DFT results

According to TM, rutile SnO2 ((100)-plane biaxial strain: +2%) has a strain energy of 7.266 meV per atom and a ⟨σ_∥⟩ (tension positive) of 5.062 GPa.
At the PBEsol level, Tl2Al2SSe3 (#156) ((0001)-plane biaxial strain: -1%) shows a strain energy of 1.612 meV per atom and a ⟨σ_∥⟩ (tension positive) of -1.172 GPa.
At the MEAM (force field) level, NiPd4 (#139) (uniaxially strained by +2% along [110]) shows a strain energy of 1.703 meV per atom and a σ_uniaxial (tensile > 0) of 1.989 GPa.
At the PET-OMat-S+D3(BJ) (machine-learned potential) level, ordered SrS0.5Se0.5 (#123) ((110) biaxial strain, ε_∥ = -2.25%, ε_⊥ = 0) shows a strain energy of 12.59 meV per atom and a ⟨σ_∥⟩ (tension positive) of -3.391 GPa.
At the r2SCAN level, brownmillerite Sr2In2O5 (Ima2) (+2% uniaxial strain along [001], other dimensions held) shows a strain energy of 3.317 meV per atom and a σ_uniaxial (tensile > 0) of 3.369 GPa.
At the vdW-DF2 level, SrHfV2O8 (C2/m) (+0.75% uniaxial strain along [001]) shows a strain energy of 0.173 meV per atom and a σ_uniaxial (tensile > 0) of 0.580 GPa.
According to Tersoff (force field), bromellite (BeO) (uniaxially strained by -1% along [11-20]) has a strain energy of 1.021 meV per atom and a σ_uniaxial (tensile > 0) of -4.454 GPa.
At the PBEsol level, Cd2MgHg2ZnS6 (Cm) (-1% biaxial strain in the (001) plane) shows a strain energy of 1.129 meV per atom and a ⟨σ_∥⟩ (tension positive) of -0.771 GPa.
According to PBEsol, ZnCdMg2O4 (#166) (uniaxially strained by +1% along [0001]) has a strain energy of 0.693 meV per atom and a σ_uniaxial (tensile > 0) of 2.465 GPa.
At the r2SCAN+D3(BJ) level, chalcopyrite MgSiAs2 (#122) ((001)-plane biaxial strain: -3%) shows a strain energy of 10.62 meV per atom and a ⟨σ_∥⟩ (tension positive) of -2.539 GPa.
At the r2SCAN level, NiPd2Sc3 (#123) (uniaxially strained by -3% along [110]) (remark: doubtful) shows a strain energy of 5.329 meV per atom.
According to PET-MAD-S 1.6 (machine-learned potential), LiH (#160) ((0001) biaxial strain, ε_∥ = -4.5%, ε_⊥ = 0) has a strain energy of 13.31 meV per atom and a ⟨σ_∥⟩ (tension positive) of -6.364 GPa.
At the PBEsol level, wurtzite MgTe (shear strain of +3% between the [11-20] and [1-100] directions) shows a strain energy of 1.017 meV per atom and a shearing stress of 0.326 GPa.
According to SevenNet-l3i5 (machine-learned potential), Y2CrN (R-3m) (+3% biaxial strain in the (0001) plane, other dimensions held) has a strain energy of 14.91 meV per atom and a ⟨σ_∥⟩ (tension positive) of 3.742 GPa.
At the vdW-DF-C09 level, ScBiSb2Se2Te4 (Pm) (+1.5% biaxial strain in the (010) plane) shows a strain energy of 3.215 meV per atom and a ⟨σ_∥⟩ (tension positive) of 1.139 GPa.
According to MACE-MPA-0 (machine-learned potential), GaO (#44) (uniaxially strained by -0.5% along [010]) has a strain energy of 0.118 meV per atom and a σ_uniaxial (tensile > 0) of -0.480 GPa.
At the r2SCAN level, Sc3NiCu2 (Cmmm) (-3% biaxial strain in the (001) plane) (remark: doubtful) shows a strain energy of 13.70 meV per atom.
At the r2SCAN level, TaMg3N3 (#63) ((100)-plane biaxial strain: -1%) shows a strain energy of 1.067 meV per atom and a ⟨σ_∥⟩ (tension positive) of -1.320 GPa.
At the vdW-DF-cx level, BaTe (#221) ((001)-plane biaxial strain: -1%) shows a strain energy of 2.192 meV per atom and a ⟨σ_∥⟩ (tension positive) of -0.966 GPa.
At the MACE-MPA-0+D3(BJ) (machine-learned potential) level, HfS (I41md) (-1% biaxial strain in the (001) plane) shows a strain energy of 3.638 meV per atom and a ⟨σ_∥⟩ (tension positive) of -3.508 GPa.
According to r2SCAN+rVV10, GeSi10C (#156) ((11-20) biaxial strain, ε_∥ = +1.5%, ε_⊥ = 0) has a strain energy of 6.334 meV per atom and a ⟨σ_∥⟩ (tension positive) of 3.571 GPa.
According to PET-OMat-S (machine-learned potential), Mn4GaAl (Cmmm) (-3.6% biaxial strain in the (001) plane) has a strain energy of 40.99 meV per atom and a ⟨σ_∥⟩ (tension positive) of -17.36 GPa.
According to r2SCAN, MgZnTe2 (P-4m2) (-2.25% biaxial strain in the (001) plane) has a strain energy of 5.403 meV per atom and a ⟨σ_∥⟩ (tension positive) of -1.271 GPa.
According to WC, KMg4SbBi2 (#123) (uniaxially strained by +0.8% along [001]) has a strain energy of 0.226 meV per atom and a σ_uniaxial (tensile > 0) of 0.284 GPa.
According to PBEsol, Mg2ZnO3 (Immm) (+1.6% uniaxial strain along [001]) has a strain energy of 1.748 meV per atom and a σ_uniaxial (tensile > 0) of 4.082 GPa.
At the rev-vdW-DF2 level, 2H-SnS2 (P-3m1) (+2.25% shear strain between [0001] and [11-20]) shows a strain energy of 0.376 meV per atom and a shearing stress of 0.236 GPa.
According to r2SCAN, AlLiCs2Cl6 (#225) ((111)-plane biaxial strain: +2.25%) has a strain energy of 4.323 meV per atom and a ⟨σ_∥⟩ (tension positive) of 1.133 GPa.
According to MACE-MPA-0 (machine-learned potential), Zn6S2TeSe3 (#1) (uniaxially strained by -1.5% along [001]) has a strain energy of 1.211 meV per atom and a σ_uniaxial (tensile > 0) of -1.093 GPa.
According to r2SCAN+D3(BJ)-ATM, SnMgCuAgTe4 (#82) (uniaxially strained by -1% along [001]) has a strain energy of 0.274 meV per atom and a σ_uniaxial (tensile > 0) of -0.276 GPa.
At the rev-vdW-DF2 level, Au2AgTeSe3I (#8) (uniaxially strained by +3% along [001]) (remark: doubtful: it relaxed to a cell whose proportions differ from the given one's by over 8%) shows a strain energy of 0.148 meV per atom and a σ_uniaxial (tensile > 0) of 0.082 GPa.
According to PBEsol, β-Ga2O3 (C2/m) (+2% uniaxial strain along [010]) has a strain energy of 3.313 meV per atom and a σ_uniaxial (tensile > 0) of 4.966 GPa.
At the r2SCAN level, PbCs2BrI3 (#71) ((001)-plane biaxial strain: -0.8%) shows a strain energy of 0.722 meV per atom and a ⟨σ_∥⟩ (tension positive) of -0.286 GPa.